Calculated properties

Task: estimate the r2SCAN meta-GGA result for the Sc-Mo-V compound ScMoV<sub>4</sub> (space group #216) (remark: without LO-TO splitting).
Answer: highest zone-center phonon frequency 308 cm-1

Task: estimate the HSE06 hybrid DFT result for the Ni-Pd-In compound NiPd<sub>3</sub>In<sub>4</sub> (space group #229).
Answer: theoretical band gap 0.00 eV

Q: What does rev-vdW-DF2 give for the Sc-Ir-Sn compound ScIrSn (space group #216)?
A: The density of states within about 0.2 eV of the Fermi level is 1.172 states/eV per atom, the mean Fermi velocity is 3.138 10⁵ m/s, the shear modulus (Hill average) is 35.73 GPa, the Young's modulus (Hill average) is 97.67 GPa, the elastic constant C11 is 182.0 GPa and the elastic constant C12 is 92.46 GPa.

Task: estimate the DFT-LDA result for ZnAg2GeS4 (space group Pc, monoclinic).
Answer: theoretical smallest direct gap 0.917 eV
Experiment gives ZnAg2GeS4 (tetragonal, I-42m) a band gap of 2.5 eV.

Q: What does DFT (PBEsol) give for Sb3AlNAs3 (space group Cm)?
A: The formation energy is 0.14 eV/atom.

Task: estimate the DFT (PBEsol) result for Cu2ZnI4 (space group P-42m).
Answer: volume 29.7 Å³/atom

Task: estimate the BEEF-vdW result for the Zr-Ir-Cu-Zn compound ZrIrCuZn (space group #119).
Answer: volume 15.9 Å³/atom

Task: estimate the v2-sregTM result for Hf<sub>2</sub>ZrVN<sub>4</sub> (hafnium zirconium vanadium nitride) (space group #99) (on the lattice of Hf2ZrTiN4).
Answer: density of states within about 0.2 eV of the Fermi level 0.396 states/eV per atom, spin polarisation near the Fermi level 30.50 % and largest spin moment on one atom 1.767 μB

Task: estimate the r2SCAN meta-GGA result for CuZn3Te4 (space group P-43m) (-2% biaxial strain in the (110) plane).
Answer: volume 26.9 Å³/atom

Task: estimate the CAM-B3LYP+SOC result for BaCa<sub>3</sub>S<sub>4</sub> (barium calcium sulfide) (space group #123).
Answer: elastic constant C33 115.9 GPa, elastic constant C44 30.04 GPa, Poisson's ratio (Hill average) 0.230, longitudinal speed of sound in a polycrystal 5.757 km/s, transverse speed of sound in a polycrystal 3.410 km/s and elastic Debye temperature 377.9 K

Q: What does HSE06 hybrid DFT give for BaCu<sub>2</sub>O<sub>2</sub> (barium copper oxide) (space group #141)?
A: The theoretical smallest direct gap is 2.580 eV.

Q: What does PET-OMat-S (machine-learned potential) give for In5P3S3 (space group Pmm2)?
A: The shear modulus (Hill average) is 18.14 GPa, the Young's modulus (Hill average) is 46.32 GPa, the Poisson's ratio (Hill average) is 0.277, the longitudinal speed of sound in a polycrystal is 3.756 km/s, the transverse speed of sound in a polycrystal is 2.086 km/s and the elastic Debye temperature is 228.8 K.